DFT results

CoSi2 [Fm-3m], cleavage through a sheet of In on Si sites in the (111) plane, fluorite-type structure, 2.05 In per nm² or 1 per 4 primitive cells of the plane, neutral cell, cut between atomic planes 1.53 Å apart, with Si outermost on both sides
functional: DFT (r2SCAN)
decohesion energy without relaxation at a separation of 0.25 Å beyond the equilibrium interplanar spacing: 0.353 J/m2
decohesion energy without relaxation at a separation of 0.45 Å beyond the equilibrium interplanar spacing: 0.864 J/m2
decohesion energy without relaxation at a separation of 0.65 Å beyond the equilibrium interplanar spacing: 1.376 J/m2
decohesion energy without relaxation at a separation of 0.9 Å beyond the equilibrium interplanar spacing: 1.926 J/m2
decohesion energy without relaxation at a separation of 1.4 Å beyond the equilibrium interplanar spacing: 2.618 J/m2
decohesion energy without relaxation at a separation of 2.2 Å beyond the equilibrium interplanar spacing: 2.954 J/m2

Ti [P63/mmc, no. 194], cleavage along the (11-20) plane, split where the atomic layer spacing is 1.47 Å
functional: DFT (r2SCAN)
remark: in r2SCAN the structure is unstable, or nearly so, even before it's strained; r2SCAN probably overstates the clean faces' magnetism
decohesion energy without relaxation at a separation of 0.15 Å beyond the equilibrium interplanar spacing: 0.080 J/m2
decohesion energy without relaxation at a separation of 0.3 Å beyond the equilibrium interplanar spacing: 0.277 J/m2
decohesion energy without relaxation at a separation of 0.65 Å beyond the equilibrium interplanar spacing: 0.934 J/m2
decohesion energy without relaxation at a separation of 0.8 Å beyond the equilibrium interplanar spacing: 1.192 J/m2
decohesion energy without relaxation at a separation of 1.05 Å beyond the equilibrium interplanar spacing: 1.669 J/m2
decohesion energy without relaxation at a separation of 1.4 Å beyond the equilibrium interplanar spacing: 2.286 J/m2

TiSi [Pnma], cleavage on the (101) plane, FeB-type structure, axes b < c < a, cut between atomic planes 0.38 Å apart, with Ti outermost on both sides
functional: DFT (r2SCAN)
remark: r2SCAN probably overstates the clean faces' magnetism
decohesion energy without relaxation at a separation of 1.4 Å beyond the equilibrium interplanar spacing: 3.499 J/m2
decohesion energy without relaxation at a separation of 1.9 Å beyond the equilibrium interplanar spacing: 4.182 J/m2
decohesion energy without relaxation at a separation of 2.6 Å beyond the equilibrium interplanar spacing: 4.663 J/m2
decohesion energy without relaxation at a separation of 3.6 Å beyond the equilibrium interplanar spacing: 4.979 J/m2
unrelaxed cleavage energy at full separation: 5.170 J/m2